Computed values

At the DFT-PBEsol level, vanadium cobalt silicide (VCoSi) [F-43m] (-2% biaxial strain parallel to (001)) shows a hole effective mass (harmonic mean over directions) of 0.645 mₑ, an E(ε) − E(0) of 12.60 meV per atom and a direction-averaged in-plane stress σ_ip (positive for tension) of -7.922 GPa. At the MACE-MPA-0 (machine-learned potential) level, barium manganese antimonide (BaMnSb₂) [I4/mmm] (+2.4% biaxial strain parallel to (001)) (remark: not the ground state) shows an E(ε) − E(0) of 6.256 meV per atom and a direction-averaged in-plane stress σ_ip (positive for tension) of 1.322 GPa. At the SevenNet-l3i5 (machine-learned potential) level, niobium tungsten carbide (Nb₃W₃C₅) [Cm] (+1.6% biaxial strain parallel to (001)) shows an E(ε) − E(0) of 4.650 meV per atom and a direction-averaged in-plane stress σ_ip (positive for tension) of 3.949 GPa. At the WC level, a 2D slab of ZrSnS₂Se₂ (uniaxial ε = +1% along the shortest lattice translation) shows a calculated band gap E_g of 0.00 eV.